{"compound": "AlYLa14", "space_group": "P4/mmm", "method": "HSE", "DOS within ~0.4 eV of EF [states/eV per atom]": 1.202}